Calculated properties

Compound & Case & Functional & Remark & out-of-plane IR intensity per cell [km/mol] \\
\hline
bare α-quartz SiO2(0001), closed by siloxane bridges & band of the rock of CH3 bonded to Si (the highest in wavenumber of 3 such; 3 modes per cell) at the reacting site after the step SiMe3(NMe2) → SiMe3* + NMe2*, 1.4 nm² cell & r2SCAN+rVV10 & not checked against measurements; the product may have lower forms & 72 \\